Simulation summary

GaZn2Ti3 (P4/mmm, no. 123), (101) facet, slab thickness = 8.1 Å
functional: PBEsol
surface energy: 2.2 J/m²

ScGaAl2O6 (P-3m1), (10-10) surface, 8.2 Å film
functional: MACE-MPA-0 (machine-learned potential)
surface energy: 1.0 J/m²